DFT results

Task: estimate the PBEsol result for tantalum(V) oxide (Ta2O5) in No. 59 (uniaxial [010] strain of +2.25%).
Answer: longest center-to-vertex distance in the Ta coordination polyhedron 2.245 angstrom and mean lateral strain ε_lat -0.647 %

Q: What does PBE give for lanthanum orthotantalate (LaTaO4) in No. 36 (biaxially strained by -2.4% in the (001) plane)?
A: The longest center-to-vertex distance in the Ta coordination polyhedron is 2.166 angstrom and the (001) out-of-plane strain is 2.533 %.

Task: estimate the PBE result for TaSi3C4 in No. 8 (biaxially strained by +1% in the (100) plane).
Answer: longest center-to-vertex distance in the Ta coordination polyhedron 2.729 angstrom and (100) out-of-plane strain -0.689 %

Q: What does r2SCAN give for TaNbAsP in No. 44 (biaxially strained by -3.6% in the (010) plane)?
A: The longest center-to-vertex distance in the Ta coordination polyhedron is 2.580 angstrom and the (010) out-of-plane strain is 3.415 %.